First-principles data

r2SCAN gives monoclinic WSeBr4 (Cc) a formation energy of -0.5 eV per atom.
r2SCAN predicts that orthorhombic KB5C (Pmc21) has a formation energy of -0.2 eV per atom.
PBEsol gives trigonal potassium titanium nitride KTi2N3 (P-3m1) a formation energy of -1.3 eV per atom.
PBEsol predicts that cubic thallium magnesium chloride TlMgCl3 (Pm-3m) has a formation energy of -1.5 eV per atom.
r2SCAN+rVV10 gives orthorhombic HgInTe2Br (Pmn21) a formation energy of -0.5 eV per atom.
r2SCAN predicts that tetragonal copper gallium tin selenide CuGaSnSe4 (I-4) has a formation energy of -0.5 eV per atom.
r2SCAN gives PtAl5 (I4/mcm) a formation energy of -0.5 eV per atom.
r2SCAN predicts that Sm2O2(CN2) (P-3m1) has a formation energy of -2.3 eV per atom.
r2SCAN+rVV10 predicts that orthorhombic sodium mercury titanium oxide Na2HgTiO4 (Amm2) has a formation energy of -2.0 eV per atom.
r2SCAN gives orthorhombic K2SiAs2 (Ibam) a formation energy of -0.6 eV per atom.
r2SCAN gives cubic cobalt nickel nitride Co3NiN (Pm-3m) a formation energy of 0.1 eV per atom.
r2SCAN predicts that monoclinic lithium hafnium molybdenum nitride Li10Hf2MoN8 (P21) has a formation energy of -1.1 eV per atom.